Q: What does r²SCAN give for monoclinic calcium scandium oxide in P2<sub>1</sub>/m?
A: The mean Sc-site bond distance (CN = 6) is 2.108 Å.

Task: estimate the r²SCAN result for monoclinic bismuth scandium sulfide BiScS<sub>3</sub> in P2<sub>1</sub>/m.
Answer: mean Sc-site bond distance (CN = 6) 2.599 Å

Task: estimate the r²SCAN result for monoclinic copper indium scandium oxide Cu<sub>2</sub>InScO<sub>4</sub> in C2/m.
Answer: mean Sc-site bond distance (CN = 6) 2.133 Å

Q: What does r²SCAN give for TlMgScI2Br4 in C2?
A: The mean Sc-site bond distance (CN = 6) is 2.740 Å.

Q: What does r²SCAN give for wolframite-type ScNbO4 in P2/c?
A: The mean Sc-site bond distance (CN = 6) is 2.120 Å.

Task: estimate the HSE result for monoclinic scandium hafnium oxide Sc<sub>2</sub>Hf<sub>2</sub>O<sub>7</sub> in C2/m.
Answer: mean Sc-site bond distance (CN = 6) 2.164 Å

Q: What does r²SCAN+D3(BJ) give for monoclinic ScSb<sub>3</sub>SeTe<sub>5</sub> in Pm?
A: The mean Sc-site bond distance (CN = 6) is 2.914 Å.

Q: What does r²SCAN give for monoclinic copper indium scandium oxide Cu<sub>3</sub>In<sub>2</sub>ScO<sub>6</sub> in C2/m?
A: The mean Sc-site bond distance (CN = 6) is 2.130 Å.

Task: estimate the GGA-PBEsol result for monoclinic copper chromium scandium oxide Cu<sub>2</sub>CrScO<sub>4</sub> in C2/m.
Answer: mean Sc-site bond distance (CN = 6) 2.074 Å